First-principles data

Calculations on the reaction Rh(CO)* → Rh* + CO* on Si-terminated MnP-type RhSi(011) (axes b < a < c) precovered with 2.5 Cl per nm² (supercell area of 1.58 nm²) with rev-vdW-DF2 (remark: this method missed its lab check on clean surfaces' barriers) yield an activation energy from the adsorbed reactant of 1.42 eV, an Ea,rev (from separately adsorbed products) of 0.69 eV and a change in transition-state energy from the clean surface, with both energies relative to the gas of 0.11 eV. Calculations on hydrogen loss from adsorbed HCHO (HCHO* → HCO* + H*) on the Ru(0001) slab carrying 1.9 preadsorbed C5H4Me groups per nm² (supercell area of 1.59 nm²) with optB88-vdW//rev-vdW-DF2 (remark: the same calculation in rev-vdW-DF2 missed its lab check on clean surfaces' barriers) yield an activation energy from the adsorbed reactant of 0.13 eV. Calculations on Ru(CH3CH(CH2)CH3)Cl3* → Ru(CH3C(CH2)CH3)Cl3* + H* on the Al/Ru-terminated RuAl(110) surface with RPBE//rev-vdW-DF2 (remark: close to its periodic image, so may depend on the cell's size) yield an activation energy from the adsorbed reactant of 0.86 eV. Calculations on the surface reaction Si2Cl6* → SiCl2SiCl3* + Cl* on CoSi (100), Co/Si-terminated, carrying 1.9 EtCp per nm² beforehand (supercell area of 1.56 nm²) with r2SCAN+rVV10//rev-vdW-DF2 (remark: the same calculation in rev-vdW-DF2 missed its lab check on clean surfaces' barriers; the slab's lower magnetic state isn't used) yield an activation energy from the adsorbed reactant of 0.15 eV and a transition-state energy referenced to the vapour-phase reactant of -1.34 eV.